Calculated properties

RPBE on rescaled r²SCAN geometries run on trinickel silicide (Ni₃Si) [No. 221], N in an interstitial position (Nᵢ), at 1 bar N₂, assuming no compound formation (remark: not checked against measurements) finished: log10 of the equilibrium concentration of dissolved N in atoms per host atom at 100 °C = -35.9, log10 of the equilibrium concentration of dissolved N in atoms per host atom at 400 °C = -22.3, log10 of the equilibrium concentration of dissolved N in atoms per host atom at 800 °C = -16.0
CCSD(T)//ωB97X-D3(BJ) run on gas-phase dissociation SiH(OMe) → Si(OMe) + H (remark: not checked against measurements) finished: bond cleavage energy at 0 K = 3.18 eV
rev-vdW-DF2 run on the reaction SiH4* → SiH3* + H* on Ru(0001) precovered with 7.9 O per nm², 1.02 nm² cell (remark: this method missed its lab check on clean surfaces' barriers; it may split as it lands) finished: activation energy (Ea) relative to the adsorbed reactant state = 0.00 eV
rev-vdW-DF2//r²SCAN+rVV10 run on hydroxylated monoclinic HfO₂(001) with a bridging OH coverage of 7.6 per nm², in which 3.8 OH per nm² have been replaced by F, surface unit cell of 1.05 nm² finished: E_vac(modified) − E_vac(unmodified), each relative to the potential deep in the slab = 0.76 eV